{"formula": "adsorbed CHNH₂ on Cu(111)", "xc": "RPBE//rev-vdW-DF2", "remark": "the same calculation in rev-vdW-DF2 missed its lab check", "formation energy referenced to gas-phase CH₄, NH₃ and H₂ [eV]": 2.74}
{"formula": "gas-phase dissociative electron attachment e⁻ + TiCp2Cl → TiCpCl⁻ + Cp", "xc": "B2GP-PLYP-D3(BJ)//ωB97X-D3(BJ)", "remark": "not checked against measurements; a ground state's spin is unsure", "0 K thermochemical limit for the reaction [eV]": 3.29}
{"formula": "the gas-phase reaction Hf(CH3)2Cp2 + Si(OH)2(OSiH3)2 → Hf(OSi(OH)(OSiH3)2)(CH3)2Cp + CpH", "case": "second reactant: a molecular model of a geminal silanol; surface modeled: silica", "xc": "r2SCAN-D4//ωB97X-D3(BJ)", "remark": "not checked against measurements; part of the path wasn't followed, so the barrier may be higher", "Δ‡H at 298 K (singlet PES, referenced to separated reactants) [kJ mol⁻¹]": 37.7}
{"formula": "amorphous indium gallium zinc oxide with an atomic ratio of In:Ga:Zn = 4:1:1", "case": "Ga atom (bonded to 4 O; 3.05 Å from the defect) at an O vacancy (charge +2; the missing O was bonded to 1 In, 1 Ga and 2 Zn; nearest metals In at 2.3 Å, Zn at 2.4 Å, Zn at 2.5 Å, Ga at 3.1 Å and Zn at 3.2 Å)", "xc": "HSE06 on r2SCAN geometries", "remark": "such values missed their lab check; a learned potential made the glass; includes a lasting rearrangement of the glass", "⁷¹Ga quadrupolar coupling constant C_Q [MHz]": 12.0}
{"formula": "the aqueous conversion of [In(C2H4NO2)(H2O)4]²⁺ (octahedral, singlet, ligand bound by 1 O on N and 1 carbonyl O, protonated at amide N) to [In(C2H4NO2)(H2O)6]²⁺ (dodecahedral, singlet, ligand bound by 1 O on N and 1 carbonyl O, protonated at amide N)", "case": "balanced by liquid water; ligand, in any protonation state: acetohydroxamate", "xc": "LC-ωPBE-D3(BJ)/SMD//B3LYP-D4 with no outer waters", "remark": "not checked against measurements", "ΔG° at 25 °C [kJ mol⁻¹]": 39.4}
{"formula": "H-terminated Si(100)-(2×1), one H per surface dimer atom", "case": "inhibitor layer of ethanol (bound by EtOH → C2H5O* + H*, opening a bond of the surface), in-plane cell area 1.18 nm²", "xc": "ωB97M-V//r2SCAN+rVV10", "remark": "r2SCAN+rVV10 missed its lab check on layers' densities and losses; this layer may not form", "saturated surface coverage, with filling stopped when sites run out or the energy gain per further molecule is more than 0.5 eV below that of the first [molecules per nm²]": 3.4}
{"formula": "Br transfer to the surface (SiH₃Br* → SiH₃* + Br*) on the Si-terminated C54-TiSi₂(111) slab with a preadsorbed Si adlayer of 17.6 atoms nm⁻²", "case": "slab cell with a surface area of 1.36 nm²", "xc": "rev-vdW-DF2", "remark": "this method missed its lab check on clean surfaces' barriers; the layer has a lower arrangement that the search missed; the surface itself rearranges; counts from the reactant's rearranged layer; the search may have missed a lower arrangement of the layer; the clean surface's value is doubtful; it binds differently on the clean surface", "transition-state energy relative to that on the clean surface, both referenced to the gas phase [eV]": 0.31}
{"formula": "the gas-phase ion-pair formation e⁻ + COBr → CBr⁺ + O⁻ + e⁻", "xc": "B2GP-PLYP-D3(BJ)//ωB97X-D3(BJ)", "remark": "not checked against measurements", "0 K thermochemical limit for the reaction [eV]": 14.92}